Calculated properties

Na2BaCeBr8 [P2/m]
functional: r2SCAN + SOC
valence-band spin splitting: 0.00 meV
valence-band linear Rashba/Dresselhaus spin-splitting coefficient: 0.00 eV Å
conduction-band spin splitting: 0.00 meV
spin-splitting parameter α of the conduction band: 0.00 eV Å

Pd2P2O7 [C2/c]
functional: r2SCAN + SOC
valence-band spin splitting: 0.00 meV
valence-band linear Rashba/Dresselhaus spin-splitting coefficient: 0.00 eV Å
conduction-band spin splitting: 0.00 meV
spin-splitting parameter α of the conduction band: 0.00 eV Å

TlCaF5 [C2/c]
functional: r2SCAN + SOC
valence-band spin splitting: 0.00 meV
valence-band linear Rashba/Dresselhaus spin-splitting coefficient: 0.00 eV Å
conduction-band spin splitting: 0.00 meV
spin-splitting parameter α of the conduction band: 0.00 eV Å

NaSr3Be3(BO3)3F4 [R3m]
functional: r2SCAN + SOC
valence-band spin splitting: 0.00 meV
conduction-band spin splitting: 0.00 meV

AgAs15 [P-1]
functional: r2SCAN + SOC
valence-band spin splitting: 0.00 meV
valence-band linear Rashba/Dresselhaus spin-splitting coefficient: 0.00 eV Å
conduction-band spin splitting: 0.00 meV
spin-splitting parameter α of the conduction band: 0.00 eV Å

In2TiF6 [P-3m1]
functional: r2SCAN + SOC
valence-band spin splitting: 0.00 meV
valence-band linear Rashba/Dresselhaus spin-splitting coefficient: 0.00 eV Å
conduction-band spin splitting: 0.00 meV
spin-splitting parameter α of the conduction band: 0.00 eV Å

SnWO4 [Pnna]
functional: r2SCAN + SOC
valence-band spin splitting: 0.00 meV
valence-band linear Rashba/Dresselhaus spin-splitting coefficient: 0.00 eV Å
conduction-band spin splitting: 0.00 meV
spin-splitting parameter α of the conduction band: 0.00 eV Å

C22H18O8 [P-1]
functional: r2SCAN + SOC
valence-band spin splitting: 0.00 meV
valence-band linear Rashba/Dresselhaus spin-splitting coefficient: 0.00 eV Å
conduction-band spin splitting: 0.00 meV
spin-splitting parameter α of the conduction band: 0.00 eV Å

C6H6BIO2 [P-1]
functional: r2SCAN + SOC
valence-band spin splitting: 0.00 meV
valence-band linear Rashba/Dresselhaus spin-splitting coefficient: 0.00 eV Å
conduction-band spin splitting: 0.00 meV
spin-splitting parameter α of the conduction band: 0.00 eV Å

C13H9Cl2N5O2S [P-1]
functional: r2SCAN + SOC
valence-band spin splitting: 0.00 meV
valence-band linear Rashba/Dresselhaus spin-splitting coefficient: 0.00 eV Å
conduction-band spin splitting: 0.00 meV
spin-splitting parameter α of the conduction band: 0.00 eV Å

Ca2TaN3 [Cmc21]
functional: r2SCAN + SOC
valence-band spin splitting: 6 meV
conduction-band spin splitting: 0.00 meV
spin-splitting parameter α of the conduction band: 0.06 eV Å

C10H8N2O4S [P-1]
functional: r2SCAN + SOC
valence-band spin splitting: 0.00 meV
valence-band linear Rashba/Dresselhaus spin-splitting coefficient: 0.00 eV Å
conduction-band spin splitting: 0.00 meV
spin-splitting parameter α of the conduction band: 0.00 eV Å

C7H8AgN5O3 [P-1]
functional: r2SCAN + SOC
valence-band spin splitting: 0.00 meV
valence-band linear Rashba/Dresselhaus spin-splitting coefficient: 0.00 eV Å
conduction-band spin splitting: 0.00 meV
spin-splitting parameter α of the conduction band: 0.00 eV Å

BaHgBe2F8 [C2/m]
functional: r2SCAN + SOC
valence-band spin splitting: 0.00 meV
valence-band linear Rashba/Dresselhaus spin-splitting coefficient: 0.00 eV Å
conduction-band spin splitting: 0.00 meV
spin-splitting parameter α of the conduction band: 0.00 eV Å

Li2PtH4 [I4/mmm]
functional: r2SCAN + SOC
valence-band spin splitting: 0.00 meV
valence-band linear Rashba/Dresselhaus spin-splitting coefficient: 0.00 eV Å
conduction-band spin splitting: 0.00 meV
spin-splitting parameter α of the conduction band: 0.00 eV Å

Na3ReO5 [P3121]
functional: r2SCAN + SOC
valence-band spin splitting: 3 meV
conduction-band spin splitting: 24 meV
spin-splitting parameter α of the conduction band: 0.11 eV Å